Calculated properties

Calculations on a Hf_i center in monoclinic HfO2 (P2_1/c, no. 14) (net spin 0 μB at charge +2 and 1 μB at charge +1) with HSE06 hybrid DFT yield a configuration-coordinate difference ΔQ between the q = +2 and q = +1 equilibrium geometries of 2.44 amu^½ Å and a maximum displacement of any atom between the q = +2 and q = +1 geometries of 0.12 Å. Calculations on a N_Si center in β-Si3N4 (net spin 1 μB at charge 0 and 0 μB at charge -1, in a metastable form at charge -1) with r2SCAN meta-GGA yield a configuration-coordinate difference ΔQ between the q = 0 and q = -1 equilibrium geometries of 1.39 amu^½ Å and a maximum displacement of any atom between the q = 0 and q = -1 geometries of 0.26 Å.